Calculations on a tantalum dopant on a gallium site (TaGa) in GaP (total magnetization (μB): 1 for q = +1, 2 for q = 0) with HSE06 yield an ε(0/+) − Ev of 0.81 eV and an Ec − ε(0/+) of 1.45 eV.

Calculations on gaseous OsI4 (name: osmium tetraiodide) with G0W0@ωB97X-D3(BJ)//ωB97X-D3(BJ) (remark: not checked against measurements) yield a binding energy of occupied level 7 counted down from the HOMO, degenerate levels counted once of 21.2 eV and a binding energy of occupied level 8 counted down from the HOMO, degenerate levels counted once of 21.7 eV.

Calculations on gaseous ScCl2(NEt2) (name: dichloro(diethylamido)scandium) with ωB97M-V//ωB97X-D3(BJ) (remark: not checked against measurements) yield a vertical IE of 8.37 eV, an adiabatic IP of 7.82 eV, an electron affinity (vertical) of 0.28 eV, an EA (adiabatic) of 1.12 eV and a VDE (anion) of 1.37 eV.

Calculations on SiH₂Cl₂* → SiHCl₂* + H*, Co/Si-terminated CoSi(100), 0.6 iPr-dad nm⁻² precoverage (1.56 nm² cell, iPr-dad: 1,4-diisopropyl-1,4-diazabutadiene) with harmonic transition-state theory on RPBE//rev-vdW-DF2 yield a log10 kb (s⁻¹ per site, unit coverages) at 300 °C of 11.6 and a log10(sr) at 300 °C, with sr the reactive sticking coefficient without blocking by the layer of -0.1.

Calculations on the vacancy-oxygen pair (V_Al–Oᵢ) in NiAl₃ in Pnma (V_Al on the 8d site) with PBEsol + defect scattering theory (remark: not checked against measurements; only metastable, as the same atoms are lower as a pair; another form has nearly the same energy) yield a Tr(Δρ0)/(3c) (c → 0) of 36.4 μΩ cm per at.%.

Calculations on a ferroelectric Pca2_1 Hf₀.₅Zr₀.₅O₂(001) film sandwiched between W(110) electrodes under short-circuit conditions (8 cation planes thick, ordered alloy, bcc W strained to fit the film, single domain, polarization counted from cubic fluorite, with Sn in place of all the outermost cations at its top interface, polarized away from the top interface) with r²SCAN+rVV10 (remark: not checked against measurements; an interface reacted) yield an out-of-plane zero-field polarization of the structure at the film center, relative to cubic fluorite of 51.2 μC cm⁻², a displacement field D in the middle of the film of 50.7 μC cm⁻² and a through-thickness strain in the middle of the film relative to bulk strained to the same in-plane lattice of -0.1 %.

With HSE06, we obtain for a mercury dopant on an aluminum site (HgAl) in AlN (charge +1, spin 1, about Cs symmetry, nucleus: Al with 4 N at 1.87 to 1.89 Å, 1.89 Å from the atom with the most spin, mean of 2 alike) (remark: the isotropic part lacks core polarization) a ²⁷Al principal hyperfine constant Aii (smallest in magnitude) of -11.3 MHz, an intermediate-magnitude principal component of A(²⁷Al) of -12.5 MHz and a ²⁷Al principal hyperfine constant Aii (largest in magnitude) of -12.7 MHz.

Calculations on Ti impurity in NbSi₂ in P6₂22 (Δμi ≤ 0 and vacancy E_f ≥ 0 as the only bounds on the rich limits, no limits from other compounds) with RPBE on r²SCAN geometries (remark: not checked against measurements) yield a Nb-rich equilibrium activation enthalpy of interstitial diffusion, with its most stable site as the zero of energy of 4.27 eV and a Si-rich equilibrium activation enthalpy of interstitial diffusion, with its most stable site as the zero of energy of 5.85 eV.

With r²SCAN, we obtain for monoclinic (P21/c) Hf0.5Zr0.5O2 with Sn on 6.25% of the cation sites (clamped to the polar phase's (111) plane at 0% biaxial strain, in its own lowest orientation, one quasi-random Hf15Zr15Sn2O64 cell) (remark: not checked against measurements; the monoclinic phase is strongly distorted) an energy difference from the polar Pca2_1 film, E − E_film(Pca2_1) of 11.8 meV per formula unit.

Calculations on an N atom (in C4H12N2Sb; bonded to 2 C and Sb; one of 2 alike) of the adsorbed product of the step O-H* + Sb(NMe2)3 → O-Sb(NMe2)2* + HNMe2 on α-cristobalite SiO2(101) with 4.9 single silanols per nm² (coverage 0.61 per nm²) with r²SCAN+rVV10 (remark: the product may have lower forms) yield a N–C bond length of 1.45 Å, a N–Sb bond length of 2.00 Å and a Δz above the uppermost heavy atom of the adsorbate-free surface of 2.0 Å.

With r²SCAN+rVV10//rev-vdW-DF2, we obtain for H loss from Ta(CH₃O)₅(NH₃)* to give Ta(CH₃O)₅(NH₂)* and H* on the N-terminated (101̄1) facet of epsilon-TaN (remark: this method puts whole depositions too far uphill) a reaction energy with each species adsorbed separately of -0.60 eV.

Calculations on the formation of RuCl₃* and AlCl* from RuCl₄* and Al* on the Al/Ru-terminated RuAl (110) facet with harmonic transition-state theory on r²SCAN+rVV10//rev-vdW-DF2 (remark: the same calculation in rev-vdW-DF2 missed its lab check on barriers; the slab's lower magnetic state isn't used) yield a log₁₀(k1/s⁻¹), forward step, per site with θ = 1 for each adsorbed reactant, T = 200 °C of 6.9, a log₁₀(k1/s⁻¹), forward step, per site with θ = 1 for each adsorbed reactant, T = 300 °C of 8.1, a log₁₀(k1/s⁻¹), forward step, per site with θ = 1 for each adsorbed reactant, T = 400 °C of 8.9 and a log10 kb (s⁻¹ per site, unit coverages) at 300 °C of 6.2.